[QSGW] Al3BN2P2 in P-4m2, no. 115, (001) in-plane biaxial strain of +2.4%: calculated smallest direct gap = 1.996 eV
[TASK] AlSb in F-43m, -0.75% biaxial strain in the (110) plane: calculated smallest direct gap = 3.022 eV [lab value: unstrained AlSb (F-43m): smallest direct gap = 2.22 eV (300 K)]